Simulation summary

HSE12 run on Zn5Pd6Hf (010) surface in Cmmm, 12.0 Å thick film (remark: doubtful: it includes the strain energy of another functional's geometry) finished: surface energy γ = 1.42 J m-2
r²SCAN run on GeSi7 in R3m, neutral Si_Ge center (site 1 of 2), cell size N_atoms = 48 finished: average displacement of first-nearest-neighbor atoms away from the defect site = -0.033 Å, maximum host-atom displacement Δr_max = 0.034 Å
MACE-MPA-0 (machine-learned potential) run on Hf3Se2, neutral V_Hf center (8-fold site) in a sheet, Hf-rich limit, 20-atom supercell finished: defect formation enthalpy ΔH_f = 1.82 eV
r²SCAN run on HfCoAl in P-62m finished: mean density of states in a window of roughly ±0.2 eV centred on E_F = 0.693 states/eV per atom
GGA-PBEsol run on NiPtSr2O6 in R-3, La_Sr center, 1-in-6 replacement finished: mean density of states in a window of roughly ±0.4 eV centred on E_F = 0.582 states/eV per atom, spin polarisation in the vicinity of the Fermi level = 4.80 %, total spin moment per cell = 0.983 Bohr magnetons, maximum local spin moment = 0.528 Bohr magnetons
rVV10 run on ZrHfS2Se2 in Cm, 2D form, 3-layer finished: orientationally averaged effective hole mass (harmonic average) = 0.224 m₀
r²SCAN run on PtPd2Ge2 in Cmc21 finished: unit cell dimension a = 3.791 Å, cell parameter along the b axis = 13.65 Å, lattice parameter c = 6.132 Å, theoretical density = 11.58 g cm⁻³, average nearest-neighbor distance = 2.529 Å, minimum distance between any two atoms = 2.511 Å
r2SCAN+D3(BJ) run on ZnAl2Se4 in I41/amd, Ti substituting for Al, 1 in 8 finished: total spin moment per cell = 1 Bohr magnetons, maximum local spin moment = 0.851 Bohr magnetons
HISS run on CoHfSi (100) surface in P4/nmm, 5.5 Å thick film finished: computed electronic band gap = 0.00 eV
GGA-PBEsol run on Sr2Au3ZnGa4 in P-4m2, neutral Sr vacancy, 40-atom cell, from the pure elements finished: defect formation enthalpy ΔH_f = 3.49 eV
PBEsol+DMFT run on WNb (111) surface in Fd-3m, 11.1 Å thick film finished: long-time d-shell moment in the paramagnet (maximum over sites) = 0.204 Bohr magnetons, instantaneous d-shell moment (maximum over sites) = 1.793 Bohr magnetons, m*/m_band = 1.072
MACE-MPA-0 (machine-learned potential) run on Zr2AuAg in I4/mmm, In substituting for Au, 1 in 8 finished: ΔE_sub = 0.33 eV
r2SCAN+rVV10 run on In2CuNi2 (11-20) surface in P3m1, 8.4 Å thick film finished: mean density of states in a window of roughly ±0.2 eV centred on E_F = 0.593 states/eV per atom
GGA-PBEsol run on CuPt2Co in P4/mmm finished: ΔH_f = -0.12 eV per atom
r²SCAN run on Ru2Os3CrV6 in Immm finished: ΔH_f = -0.33 eV per atom
SCAN0 run on AlGaCaS4 in C2/c, Sn_Ga center, 1-in-6 replacement (remark: doubtful) finished: computed max. energy gap near E_F = 1.759 eV
HSE run on AlIrTa (10-10) surface in P-62m, 19.3 Å thick film finished: computed electronic band gap = 0.00 eV
HLE17 run on CrClBr2 in C2/m, sheet, 1 layer finished: EA = 7.03 eV
GGA-PBEsol run on Cu2AuPd2 in C2/m finished: θ_D^el = 266.8 K
DFT-LDA run on ScLa3O in Pm-3m, neutral V_La center, 35 atoms per supercell, pure elements as reference (remark: doubtful: it includes the strain energy of another functional's geometry) finished: defect formation enthalpy ΔH_f = 2.67 eV
N12 run on ZnNiPdBa in R3m, La_Ba center, 1-in-8 replacement finished: mean density of states in a window of roughly ±0.4 eV centred on E_F = 0.506 states/eV per atom
r²SCAN run on ScNa2O6I in R-3 (remark: doubtful) finished: orientationally averaged effective hole mass (harmonic average) = 3.301 m₀
r²SCAN run on Gd2B3C2 (100) surface in Cmmm, 8.5 Å thick film finished: surface energy γ = 1.66 J m-2
rVV10 run on TaHf2Se6 in R-3 finished: bulk modulus B = 39 GPa
r²SCAN run on SnZr3 (001) surface in Cmcm, 5.1 Å thick film finished: work function φ = 3.97 eV
GGA-PBEsol run on AlMg2NaSe3S in Cm finished: effective mass of electrons = 0.21 m₀
optPBE-vdW run on PuOBr (plutonium(III) oxybromide) in P4/nmm, (100) facet, 4.0 Å thick film (remark: doubtful) finished: work function φ = 4.26 eV
GGA-PBEsol run on inverse perovskite InTi3N, Rh_Ti center, 1-in-24 replacement finished: ΔE_sub = 1.13 eV
rSCAN run on YBiO3 in Pna21 (remark: doubtful: it includes the strain energy of another functional's geometry) finished: ΔH_f = -2.61 eV per atom
GGA-PBEsol run on CaPb2SnTeS3 in Pm finished: shear modulus (VRH average) = 25.00 GPa, polycrystalline Young's modulus (Hill) = 63.72 GPa, highest Γ-point phonon frequency of the simulation cell = 232.2 cm⁻¹, E_mix (ref. CaPb2SnTe4 and CaPb2SnS4, both P2/m) = 25.66 meV per atom, VRH Poisson's ratio = 0.275, v_L (polycrystal) = 3.603 km/s
GGA-PBEsol run on ZnPtRu2Cu in C2/c finished: atomic volume = 13.4 A^3/atom
GGA-PBEsol run on Zn2Pd3O8 in C2/m finished: orientationally averaged effective hole mass (harmonic average) = 2.797 m₀